Simulation summary

[PBEsol] tetragonal Ir-Ni-Cu-Al compound IrNi3CuAl5 (#99): density of states within about 0.4 eV of the Fermi level = 0.332 states/eV per atom
[SOGGA] MoCr, (010) film, about 11 Å thick ({110} on the underlying cubic axes): work function = 4.61 eV
[LDA] VWB4 (Pmmm) (remark: doubtful: it includes the strain energy of another functional's geometry): energy of mixing from VB2 and WB2 in the P6/mmm structure = -8.182 meV/atom
[PBEsol] trigonal Hf-Cu-Zn compound Hf2CuZn6 (#164), (0001) surface plane, 11.1 Å film: density of states within about 0.2 eV of the Fermi level = 0.871 states/eV per atom
[PBEsol] monoclinic Pb3Sn2S2Te3 (#8), (010) surface plane, 8.7 Å film: ionization energy = 4.57 eV
[r²SCAN+rVV10] VRh3 (Pm-3m), Mn substituting for Rh, 1 in 24: density of states within about 0.4 eV of the Fermi level = 0.690 states/eV per atom, spin polarisation near the Fermi level = -7.89 %, net spin moment of the cell = 2.052 μB, largest spin moment on one atom = 3.404 μB
[PET-OMAD-S (machine-learned potential)] tetragonal calcium rhodium antimonide CaRhSb2 (#129), (100) surface plane, 4.3 Å film: surface energy = 0.72 J/m2
[SOGGA] Pd5Ge (C2/m), (110) surface, 4.4 Å film (remark: doubtful: it includes the strain energy of another functional's geometry): surface energy = 1.71 J/m2
[PBEsol] orthorhombic indium vanadium oxide In2VO5 (#63), (010) surface plane, 10.7 Å film: density of states within about 0.2 eV of the Fermi level = 0.314 states/eV per atom, spin polarisation near the Fermi level = 29.72 %, largest spin moment on one atom = 0.786 μB
[PET-OMat-S (machine-learned potential)] triclinic Sr-Zn-Al compound Sr3Zn3Al (#2), neutral zinc on the strontium site (7-fold site), 28-atom cell, from the pure elements: formation energy = 0.76 eV
[r²SCAN+D3(BJ)-ATM] B2 ScZn (#221), aluminum replacing zinc, 1 in 16: density of states within about 0.4 eV of the Fermi level = 0.720 states/eV per atom
[HSE06] beta-YF3-type gadolinium fluoride, (010) surface plane, 10.4 Å film: ionization energy = 10.50 eV
[PBEsol] orthorhombic barium selenide Ba2Se3 (#36), (010) surface plane, 17.6 Å film: electron affinity = 2.69 eV
[vdW-DF2] Pd6BBi2 (Fm-3m), (111) surface, 14.5 Å film (remark: doubtful: it includes the strain energy of another functional's geometry): surface energy = 0.45 J/m2
[HSE06] rhombohedral iron (Fe) (#166), (0001) surface plane, 3.9 Å film (remark: doubtful: it includes the strain energy of another functional's geometry): surface energy = 3.04 J/m2; vs lab value: Fe (α (bcc), Im-3m): mean surface energy = 2.2 J/m²
[HSE12s] monoclinic Bi3AsSe3 (#11), (010) surface plane, 4.2 Å film: calculated smallest direct gap = 1.298 eV